First-principles data

Task: estimate the WC result for the scandium uranium cobalt germanide ScUCo₃Ge (space group P6₃mc) (remark: doubtful: it includes the strain energy of another functional's geometry).
Answer: mixing energy relative to U₂Co₃Ge and Sc₂Co₃Ge in the P63/mmc structure 60.45 meV atom⁻¹